Q: What does r²SCAN give for Ni2Ir2Pt in C2/m?
A: The net spin moment is 0.00 μB/atom.

Task: estimate the GGA-PBEsol result for La4CON2 in I4/mmm (remark: the magnetic order is undecided).
Answer: net spin moment 0.07 μB/atom

Task: estimate the r²SCAN result for ZnCaAsP in C2/m, no. 12.
Answer: net spin moment 0.00 μB/atom

Task: estimate the r²SCAN result for BiAc2O2 in Cmce, no. 64.
Answer: net spin moment 0.00 μB/atom